Calculated properties

Compound  Symmetry  Theory  Result
PdP3  Im-3  r²SCAN  interband ε2 (0.5 eV) 23; interband ε2 (0.75 eV) 21; interband ε2 (1 eV) 20; interband ε2 (1.25 eV) 22; interband ε2 (1.5 eV) 19; interband ε2 (2 eV) 23
BaCaZnO<sub>3</sub>  Cmcm, #63  r²SCAN  energy above hull 86 meV/atom; cohesive energy 4.85 eV/atom; density 5.11 g/cm³